Simulation summary

When tetragonal CsTlAg2I4 (P4/mcc) (element: Ag) is calculated with r²SCAN+rVV10, harmonic, the r2SCAN+vdW rms vibrational amplitude of Ag per Cartesian direction at 298 K is 0.205 Å.